DFT results

| formula | symmetry | system | experiment | method | result |
|---|---|---|---|---|---|
| ZnCdAsF | P-6m2 | under 6 GPa | - | DFT (PBE) | atomic volume 20.1 Å^3/atom |
| NbW6 | Fmmm | -1% uniaxial strain along [001] | - | GFN1-xTB (tight binding) | atomic volume 16.9 Å^3/atom |
| NiPdCoMn | Pmm2 | (001) in-plane biaxial strain of +4.5%, no out-of-plane cell relaxation | - | MACE-MPA-0 (machine-learned potential) | ΔE vs. the undeformed cell 58.47 meV atom⁻¹; mean in-plane normal stress in the tension-positive convention 14.19 GPa |
| TaSc | P4/mmm | - | - | DFT (PBEsol) | density of electronic states g(E) within roughly 0.2 eV on either side of the Fermi level 1.299 states/eV per atom |
| Zn4MgO5 | Imm2 | - | - | DFT (PBEsol) | formation energy per atom -1.73 eV atom⁻¹ |
| bcc titanium | - | - | density = 4.32 g/cm³ (β, bcc, high-temperature phase, actual measurement temperature unclear), a = 3.32 Å (BCC, above 882 C) | DFT-LDA | crystallographic density D_x 5.021 g/cm³; average nearest-neighbor distance 2.740 Å; lattice parameter along the a axis 3.164 Å; average nearest-neighbor distance at the 8-coordinate Ti site 2.740 Å |
| alpha-sodium disulfide | - | under biaxial strain of +2% in the (0001) plane | - | DFT-LDA | computed min. direct gap 1.568 eV |
| TiSiC2 | P3m1 | - | - | PBE0 | computed band-gap energy 2.18 eV |
| SrZrO3 (strontium zirconate) | Imma | (001) in-plane biaxial strain of -2.4%, no out-of-plane cell relaxation | - | rigid-ion Morse (force field) | ΔE vs. the undeformed cell 19.86 meV atom⁻¹; mean in-plane normal stress in the tension-positive convention -9.937 GPa |
| wurtzite zinc telluride | - | - | ZnTe (F-43m): shear modulus = 23.5 GPa; ZnTe (zincblende, F-43m): Young's modulus = 64 GPa (isotropic polycrystal average) | DFT (PBE) | modulus of rigidity (Hill average) 20.26 GPa; VRH-averaged elastic modulus E 53.00 GPa; C11 73.42 GPa; C12 35.86 GPa; C13 27.30 GPa |
| Zn7CdS8 | P3m1 | under +1.8% shear between [0001] and [1-100] | - | r2SCAN meta-GGA | static dielectric constant ε_0 8.7 |
| GaIn3TeSe3 | P3m1 | - | - | PBE+D3(BJ) | lattice parameter along the a axis 4.049 Å; lattice constant c 16.59 Å; crystallographic density D_x 5.488 g/cm³; average nearest-neighbor distance 2.655 Å; smallest first-neighbour distance of tellurium 2.674 Å; distance from tellurium to the furthest atom in its first coordination sphere 2.674 Å |